First-principles data

Crystal  Symmetry  Method  Lowest optical phonon at the zone centre (negative if imaginary) [cm⁻¹]
lead cadmium telluride (PbCdTe2)  P3m1  PET-OMAD-S (machine-learned potential)  10.86